| crystal | functional | R(Bi-Cl), central atom-ligand [Å] | R(Bi-S), central atom-ligand [Å] | intrinsic atomic orbital partial charge on the central bismuth [e] | Bader partial charge on the Bi centre [e] |
|---|---|---|---|---|---|
| gaseous BiCl2(SMe) | PBE0-D3(BJ) | 2.443 | 2.480 | 1.00 | 1.39 |
| gaseous BiCl2(SH) | PBE0-D3(BJ) | 2.435 | 2.497 | 1.02 | 1.42 |